Simulation summary

Q: What does DFT-r2SCAN give for Ni4P2O9 (Pnma)?
A: The formation enthalpy is -1.74 eV/atom.

Q: What does HSE12s give for InAl3AsPSb2 (I212121) (fixed InGa3AsPSb2 cell)?
A: The calculated E_gap is 1.64 eV.

Task: estimate the DFT-HSE06 result for Ti3Mo4 (I4/mmm) ((001) biaxial strain, ε_∥ = +1.6%, ε_⊥ = 0).
Answer: electronic DOS in a window of about ±0.2 eV centered on the Fermi energy 0.732 states/eV per atom, strain energy E_s 11.17 meV atom⁻¹ and average of the two in-plane principal stresses (tension taken as positive) 6.957 GPa

Task: estimate the r2SCAN+rVV10 result for Ca6Mg2N (Fm-3m).
Answer: calculated E_gap 0.00 eV